monoclinic CaAl2SiO6 [Cc], substitutional manganese impurity at the aluminum site, Wyckoff site 4a, (x, y, z) = (0.3, 0.4, 0.97), atomic chemical potentials minimizing the defect formation energy by r2SCAN with HSE06 band edges (remark: further charges may be stable) -> defect formation energy ΔHD,q (q = -3, EF = EV) 18.51 eV, defect formation energy ΔHD,q (q = -4, EF = EV) 25.61 eV